[HSE06 on r2SCAN+rVV10 geometries] a free-standing (100) film of 6 cation layers cut from antipolar orthorhombic (Pbca) HfO2, indexed on a 10.0 × 5.2 × 5.0 Å cell, with 2 NH3 taken up on each face per 26 Å² cell (remark: not checked against measurements; the bare film is only metastable; sensitive to the arrangement of H): change in ionization potential relative to the bare film (from the bulk VBM, averaged over both surfaces) = -3.43 eV
[HSE06 on r2SCAN+rVV10 geometries] unsupported (101) nanosheet comprising 8 cationic layers of orthorhombic Pca21-Hf0.5Zr0.5O2, polar axis c, Hf and Zr in alternate planes, with 1 × (O replaced by N on the positive face and H⁺ added on the negative face) per 37 Å² cell (remark: not checked against measurements; the bare film is only metastable; sensitive to the arrangement of H): change in ionization potential relative to the bare film (from the bulk VBM, averaged over both surfaces) = -0.28 eV
[r2SCAN+rVV10] substrate-free ZrO2 film 8 cation layers thick, cut parallel to the (011) plane of the antipolar Pbca crystal, 6 adsorbed H2O per face per 74 Å² surface unit cell, indices based on a 10.1 × 5.3 × 5.1 Å unit cell (remark: not checked against measurements; some molecules are loosely bound and turn easily; sensitive to the arrangement of H): change in ionization potential relative to the bare film (from the bulk VBM, averaged over both surfaces) = -0.63 eV